Calculated properties

crystal & system & theory & remark & result \\
\hline
excess fluorine atom in a-Ir45Ta55 & no ZPVE, mean of per-cell values & RPBE on rescaled r2SCAN geometries & not checked against measurements; the search's rougher settings may have chosen the wrong site or path; an unconverged hop may be higher; for H in metallic glasses such barriers are mostly above the measured ones; a learned potential made the glass & energy barrier to permeation per permeating atom measured from gas-phase F2 -0.01 eV \\
an extra S atom in amorphous Ti35Al15N50 & in one cell, at the highest saddle of the easiest endless path, with nearby atoms Ti 2.33, Ti 2.41, Ti 2.43, Ti 2.60, N 2.61, N 2.66, Ti 2.96 Å away, without zero-point energy & RPBE on rescaled r2SCAN geometries & not checked against measurements; the glass itself settled at a saddle, which makes this unsure; for H in metallic glasses such barriers are mostly above the measured ones; a learned potential made the glass & permeation activation energy (per atom, referenced to gas-phase triplet S2) 2.14 eV \\
excess oxygen atom in a-Zr41Si11N48 & no ZPVE, mean of per-cell values & PBEsol on rescaled r2SCAN geometries & not checked against measurements; leaves out a cell with no converged saddle; for H in metallic glasses such barriers are mostly above the measured ones; a learned potential made the glass & permeation activation energy (per atom, referenced to gas-phase triplet O2) -2.33 eV \\
excess hydrogen atom in a-Ta75Si25 & ZPE-uncorrected, 1.85, 1.89 and 1.91 Å from nearby tantalum atoms, at the highest TS of one cell's lowest-barrier percolating path & RPBE on rescaled r2SCAN geometries & the same calculation in r2SCAN missed its lab check on diffusion barriers; for H in metallic glasses such barriers are mostly above the measured ones; a learned potential made the glass & energy barrier to permeation per permeating atom measured from gas-phase H2 0.24 eV; diffusivity activation energy (E_a) 0.51 eV \\
excess chlorine atom in a-Ta50C25N25 & no ZPVE, mean of per-cell values & PBEsol on rescaled r2SCAN geometries & not checked against measurements; for H in metallic glasses such barriers are mostly above the measured ones; a learned potential made the glass & energy barrier to permeation per permeating atom measured from gas-phase Cl2 3.56 eV \\
excess hydrogen atom in a-Ta4N & no ZPVE, mean of per-cell values & r²SCAN & not checked against measurements; for H in metallic glasses such barriers are mostly above the measured ones; a learned potential made the glass & energy barrier to permeation per permeating atom measured from gas-phase H2 0.11 eV; diffusivity activation energy (E_a) 0.68 eV \\
excess carbon atom in a-Ta50C25N25 & in one cell, at the highest saddle of the easiest endless path, with nearby atoms N 1.92, Ta 2.10, Ta 2.16, Ta 2.18, Ta 2.33 Å away, without zero-point energy & RPBE on rescaled r2SCAN geometries & not checked against measurements; exchange with the host's own atoms wasn't searched, and may be easier; for H in metallic glasses such barriers are mostly above the measured ones; a learned potential made the glass & E_a,perm per atom (diamond reference) 2.94 eV \\
excess carbon atom in a-Ta50Si20N30 & no ZPVE, mean of per-cell values & RPBE on rescaled r2SCAN geometries & not checked against measurements; a cell of the glass isn't fully settled; the settled glass's own saddles weren't calculated, which makes the barrier unsure; for H in metallic glasses such barriers are mostly above the measured ones; a learned potential made the glass & E_a,perm per atom (diamond reference) 2.02 eV \\